Computed values

At the HSE06@PBE level, Ga₅InP₃As₃ (Cm) shows a theoretical smallest direct gap of 1.469 eV.